ωB97M(2)//PBE0-D3(BJ) gives the gas-phase reaction SiH3(hfac) → SiH3 + hfac (hfac: hexafluoroacetylacetonato) (remark: not checked against measurements) an enthalpy of bond dissociation at 298 K of 408.6 kJ mol⁻¹.
ωB97M(2)//PBE0-D3(BJ) gives the gas-phase reaction Si(iBu)F3 → SiF3 + iBu an enthalpy of bond dissociation at 298 K of 415.5 kJ mol⁻¹.
ωB97M(2)//PBE0-D3(BJ) predicts that the gas-phase reaction Si3H8 → SiH(SiH3)2 + H has an enthalpy of bond dissociation at 298 K of 363.9 kJ mol⁻¹.
PBE0-D3(BJ) gives the gas-phase reaction SiEtCl3 → SiEtCl2 + Cl an enthalpy of bond dissociation at 298 K of 456.4 kJ mol⁻¹ and a ΔrS(298 K, 1 bar) of 141 J/(mol K).
CCSD(T)//PBE0-D3(BJ) gives the gas-phase reaction SiMe3(acac) → SiMe3 + acac (acac: acetylacetonato) (remark: not checked against measurements) an enthalpy of bond dissociation at 298 K of 409.9 kJ mol⁻¹.
r2SCAN-D4//PBE0-D3(BJ) predicts that the gas-phase reaction BCl2(OSiH3) → BCl2 + OSiH3 (remark: not checked against measurements) has an enthalpy of bond dissociation at 298 K of 586.5 kJ mol⁻¹.
r2SCAN-D4//PBE0-D3(BJ) gives the gas-phase reaction AlMeCl2(NH2Me) → AlMeCl2 + MeNH2 (remark: this method missed its lab check) an enthalpy of bond dissociation at 298 K of 150.6 kJ mol⁻¹.
CCSD(T)//PBE0-D3(BJ) predicts that the gas-phase reaction AgBr → Ag + Br has an enthalpy of bond dissociation at 298 K of 270.0 kJ mol⁻¹.
ωB97M(2)//PBE0-D3(BJ) gives the gas-phase reaction CoCp(CO)(thf) → CoCp(thf) + CO (thf: tetrahydrofuran) (remark: this method missed its lab check; the functionals disagree widely; a ground state's spin is unsure) an enthalpy of bond dissociation at 298 K of 144.7 kJ mol⁻¹.
ωB97M-V//PBE0-D3(BJ) predicts that the gas-phase reaction VCl3(hmds) → VCl3 + hmds (hmds: bis(trimethylsilyl)amido) (remark: not checked against measurements) has an enthalpy of bond dissociation at 298 K of 293.9 kJ mol⁻¹, a ΔG$_{r}$ at 298 K and 1 bar of 229 kJ mol⁻¹, a ΔG$_{r}$ at 500 K and 1 bar of 184 kJ mol⁻¹ and a ΔG$_{r}$ at 700 K and 1 bar of 141 kJ mol⁻¹.
ωB97M(2)//PBE0-D3(BJ) gives the gas-phase reaction SiH2(SMe2) → SiH2 + Me2S (remark: not checked against measurements) an enthalpy of bond dissociation at 298 K of 111.2 kJ mol⁻¹.
r2SCAN-D4//PBE0-D3(BJ) predicts that the gas-phase reaction TiCl2(NH2)2 → TiCl(NH2)2 + Cl has an enthalpy of bond dissociation at 298 K of 436.7 kJ mol⁻¹.